Computed values

crystal, system, method, remark, result
amorphous SiO2 surface bearing 4.1 OH groups per nm², "bis(N,N'-diisopropylacetamidinato)cobalt adsorbed, 1.45 nm² cell", transition-state theory on rev-vdW-DF2//r²SCAN+rVV10, not checked against measurements; one patch of a glass that a learned potential made; the slab has a lower form, Arrhenius activation energy of molecular desorption at 250 °C 1.26 eV; log10 of the molecular desorption rate constant in s⁻¹ at 150 °C 6.1; log10 of the molecular desorption rate constant in s⁻¹ at 250 °C 9.0; log10 of the molecular desorption rate constant in s⁻¹ at 350 °C 10.9; log10 of the molecular desorption rate constant in s⁻¹ at 450 °C 12.3
bare Ru(0001), "reaction C6H15O3Si* → C6H14O3Si + H* at a full inhibitor layer of trimethoxy(propyl)silane (bound by Si(nPr)(OMe)3 → SiC6H15O3* + ½ H2; 1.9 per nm²), 1.57 nm² cell", r²SCAN+rVV10, -, "Bader atomic charge of the H atom taking part in the reaction, at the transition state -0.06 e"
"Ru(chd)(CO)3-dosed a-HfO2, 6.7 OH/nm², i.e. Ru(chd)(CO)3 → Ru(chd)(CO)2* + CO", "reaction Ru(chd)(CO)2* + H2 → Ru(chd)(CO)2(H2) (which leaves the surface), 1.19 nm² cell", HSE06-D3(BJ)//r²SCAN+rVV10, not checked against measurements; one patch of a glass that a learned potential made, "activation energy from the adsorbed state 0.51 eV; saddle-point energy relative to the isolated reactants 0.39 eV; final-state energy with products adsorbed, relative to reactants at infinite separation -0.16 eV; reaction energy to the fully separated products, referenced to the separated reactants 0.94 eV; ΔE_des (gaseous product) 1.11 eV"
a-Si3N4 with 4.3 F/nm² and 4.3 NH/nm², "reaction Ru(EtCp)2 → Ru(EtCp)* + EtCp* (opening one of the surface's Si-N bonds; Ru(EtCp)2 = bis(ethylcyclopentadienyl)ruthenium), 1.16 nm² cell", r²SCAN+rVV10, not checked against measurements; its edge-sharing tetrahedra may be unusually reactive; one patch of a glass that a learned potential made; the slab has a lower form, "final-state energy with products adsorbed, relative to reactants at infinite separation 1.86 eV"
2×1 reconstruction of the Si0.5Ge0.5 (100) surface terminated with one chlorine per dimerized atom, "reaction SiCl4 → SiCl3* + Cl* (opening one of the surface's Si-Ge bonds), 1.22 nm² cell", optB88-vdW//r²SCAN+rVV10, not checked against measurements; one random arrangement of the alloy, "final-state energy with products adsorbed, relative to reactants at infinite separation 1.10 eV"
bare TiN(100) surface, "reaction [C6H6N]* + RuCpEt(CO)2 → Et* + [C6H6N]Ru(C5H5)(CO)2 (RuCpEt(CO)2 = dicarbonyl(cyclopentadienyl)(ethyl)ruthenium) at a full inhibitor layer of aniline (bound by aniline → C6H6N* + ½ H2; 4.5 per nm²), 1.78 nm² cell", rev-vdW-DF2//r²SCAN+rVV10, "not checked against measurements; from a constrained structure, not a true saddle", saddle-point energy relative to the isolated reactants 6.05 eV; activation energy from the adsorbed state 6.46 eV
"Cu (111), bare", "bis(cyclopentadienyl)dimethylhafnium adsorbed on a full inhibitor layer of butanethiol (bound by BuSH → C4H9S* + ½ H2; 6.1 per nm²), less one molecule per cell,, 1.48 nm² cell, gas at 10 Pa", transition-state theory on rev-vdW-DF2//r²SCAN+rVV10, not checked against measurements; with estimated vibrations, "log10 of the equilibrium fractional coverage of the molecular (non-dissociated) precursor state at 250 °C, ignoring its reactions -9.9"
bare W(110), "reaction LaCp3 → C15H14La* + H* (by C-H scission; LaCp3 = tris(cyclopentadienyl)lanthanum) at a full inhibitor layer of butanethiol (bound by BuSH → C4H9S* + ½ H2; 6.1 per nm²), 1.48 nm² cell, gas at 10 Pa", transition-state theory on rev-vdW-DF2//r²SCAN+rVV10, "not checked against measurements; from a constrained structure, not a true saddle; the final products' energy is unknown; the inhibitors move aside, over an unknown barrier; with estimated vibrations", "common logarithm of the net per-site reaction rate in s⁻¹ at 150 °C, competition from other reactions ignored -85.2; common logarithm of the net per-site reaction rate in s⁻¹ at 250 °C, competition from other reactions ignored -69.4; common logarithm of the net per-site reaction rate in s⁻¹ at 350 °C, competition from other reactions ignored -58.7"